## scheelite O<sub>4</sub>SrW [I4<sub>1</sub>/a, no. 88], substitutional Cu on the W site, 1 in 8
r2SCAN+rVV10 results
remark: doubtful: it includes the strain energy of another functional's geometry
substitution energy: 13.08 eV